Calculated properties

r2SCAN+rVV10 predicts that layered hexagonal GaN co-doped with 8.33 cat% Zn and 8.33 cat% Si, held flat (in-plane lattice fixed to that of wurtzite (0001) at -2% biaxial strain, one Ga$_{40}$Zn$_{4}$Si$_{4}$N$_{48}$ special quasirandom structure) has an average effective coordination number of N of 3.1 and a mean bond distance of N to its bonded neighbours of 1.824 Å.